{"formula": "orthorhombic KRbCdFCl3", "sg": "Imm2", "xc": "DFT (r2SCAN)", "remark": "doubtful: the cell and its end members may not have kept one structure", "energy of mixing from Rb2CdFCl3 and K2CdFCl3 in the Immm structure [meV/atom]": 0.662}